Calculated properties

With PBEsol, we obtain for the point defect Cd$_{Bi}$ (8-fold site) in MgLa$_{3}$Bi$_{5}$ [P6$_{3}$/mcm] (1 of 20 replaced) a density of states within about 0.4 eV of the Fermi energy of 0.537 states/eV per atom.
Calculations on the neutral point defect Va$_{Ir}$ in La$_{2}$MnIr$_{3}$ [R-3m] (24-atom supercell) with r2SCAN+rVV10 yield a density of states within about 0.4 eV of the Fermi energy of 0.652 states/eV per atom, a spin polarisation in the vicinity of the Fermi level of -10.36 %, a net magnetic moment of the simulation cell (spin only) of 13.97 Bohr magnetons and a largest local spin magnetic moment μ$_{spin}$ of 3.725 Bohr magnetons.
Calculations on the point defect Ga$_{Zn}$ (12-fold site) in C14 TiZn$_{2}$ (1 of 24 replaced) with BLYP yield a density of states within about 0.4 eV of the Fermi energy of 0.743 states/eV per atom, a spin polarisation in the vicinity of the Fermi level of -14.79 % and a largest local spin magnetic moment μ$_{spin}$ of 1.004 Bohr magnetons.
With vdW-DF-C09, we obtain for the neutral point defect Va$_{Al}$ (next to 2 Al and 3 Ni) in Y$_{3}$NiAl$_{3}$ [P-1] (28-atom supercell) a density of states within about 0.4 eV of the Fermi energy of 0.888 states/eV per atom.
With HSE06, we obtain for the neutral point defect Va$_{Mg}$ (14-fold site) in CaMg$_{6}$Cu$_{6}$ [P6/mmm] (39-atom supercell) a density of states within about 0.4 eV of the Fermi energy of 0.340 states/eV per atom.
Calculations on the point defect P$_{C}$ (next to 1 Cr and 5 Mo) in Mo$_{5}$CrC$_{6}$ [Imm2] (1 of 12 replaced) with HSE06 yield a density of states within about 0.4 eV of the Fermi energy of 0.179 states/eV per atom.
With r²SCAN, we obtain for Hf$_{2}$Co$_{2}$Pt$_{2}$ZnAl [P-4m2] a density of states within about 0.4 eV of the Fermi energy of 0.253 states/eV per atom, a spin polarisation in the vicinity of the Fermi level of 82.92 % and a largest local spin magnetic moment μ$_{spin}$ of 1.577 Bohr magnetons.
Calculations on a neutral Cu interstitial in Fr2AgF6 [Fm-3m] (36-atom cell) with PBEsol (remark: doubtful: the average over energy may be far from the value at the Fermi level itself, and can even change the other way) yield a density of states within about 0.4 eV of the Fermi energy of 0.167 states/eV per atom.
Calculations on Sr$_{2}$Cu$_{7}$AgAs$_{4}$ [Cc] (dopants far apart) with LDA yield a density of states within about 0.4 eV of the Fermi energy of 0.248 states/eV per atom.
Calculations on the neutral point defect Va$_{Ba}$ in BaPd$_{2}$PSb [I4/mmm] (30-atom supercell) with OFR2 yield a density of states within about 0.4 eV of the Fermi energy of 0.474 states/eV per atom.
With r²SCAN, we obtain for Sr$_{2}$Ca$_{6}$IrPd [Fm-3m] a density of states within about 0.4 eV of the Fermi energy of 0.690 states/eV per atom.
Calculations on Ti15PtC10 [R3m] with HSE06 yield a density of states within about 0.4 eV of the Fermi energy of 0.384 states/eV per atom.
With optB88-vdW, we obtain for Mo8C3P [P422] a density of states within about 0.4 eV of the Fermi energy of 0.691 states/eV per atom.
With PBEsol, we obtain for VNi3Se4 [P-43m] a density of states within about 0.4 eV of the Fermi energy of 0.861 states/eV per atom.
Calculations on the neutral point defect As$_{Ti}$ in Ti$_{4}$As$_{3}$ [I-43d] (28-atom supercell) with PBEsol yield a density of states within about 0.4 eV of the Fermi energy of 0.709 states/eV per atom.
With SOGGA, we obtain for NiCuSn$_{4}$ [P4/mmm] a density of states within about 0.4 eV of the Fermi energy of 0.419 states/eV per atom.